Co$_{4}$Lu$_{5}$Si$_{14}$ (P2$_{1}$/c) | r²SCAN | magnetic moment: 0.05 μ_B/atom